We ran RPBE ΔSCF on r2SCAN+rVV10 geometries on a surface Co atom (bonded to H and 9 Co; level with the adsorbate-free surface's top heavy atom; one of 2 alike) beside the adsorbed product of the step EtSH → SEt* + H* (EtSH dissociates at a bond to H) on pristine cobalt (0001) substrate (areal coverage of 1.19 per square nanometer) (remark: its lab check passed, but had no case like this; the product may have lower forms; about the mean of a spin-split line) and found that its Co 2p3/2 core-level shift with respect to the substrate line is -0.10 eV.